| Crystal | System | Functional | Remark | Outward E_kin of S after escape (estimate for 8.662 eV recoil) [eV] | Outward E_kin of S after escape (estimate for 11.37 eV recoil) [eV] |
|---|---|---|---|---|---|
| reconstructed clean m-HfO2(001) surface, subsequently with S substituted for O at 2.8 nm⁻² | recoil ejection of S from the surface, kick along the outward normal to the S atom, which has 2 S-Hf bonds to the surface and is outermost, 1.06 nm² cell at 0 K | r²SCAN molecular dynamics | not checked against measurements | 0.30 | 3.14 |